Computed values

- amorphous InGaZnO4 (cooled at 270 K/ps), In atom (bonded to 6 O; 3.66 Å from the defect) at interstitial H (charge -1; as H on metal; nearest metals Zn at 1.7 Å, In at 1.9 Å, Zn at 2.6 Å, Ga at 2.8 Å and Ga at 3.0 Å): r2SCAN meta-GGA (remark: not checked against measurements; a learned potential made the glass; usually not the lowest form at this charge; without the cell's charged background, about 0.2 eV higher per unit of positive charge; with the core hole its sign may differ) initial-state ΔBE(In 1s) vs. the In mean in the defect-free film 0.04 eV, initial-state In 1s core-level binding energy shift relative to the same atom in the defect-free structure -0.30 eV